DFT results

initially bare amorphous HfO2, then modified (O replaced by 2 F: 10.0 per nm²), recoil ejection of HfF from the surface, kick along the outward normal to the group HfF as a whole with ligands that it shared with its neighbours, which has 3 Hf-O, 2 Hf-F and 1 F-Hf bonds to the surface and whose Hf lies 3.39 Å below the highest atom, 1.19 nm² cell at 0 K, one trajectory after a recoil of 18.36 eV, the departing fragment being the kicked atoms with any ligands that hung on them, less any that have broken away
functional: r2SCAN molecular dynamics
remark: may be off, as the trajectory didn't conserve energy well; a learned potential made the glass
magnetic moment within the departing fragment's atomic spheres (at 330.32 fs): 0.01 μB
magnetic moment within the departing fragment's atomic spheres (at 363.22 fs): 0.00 μB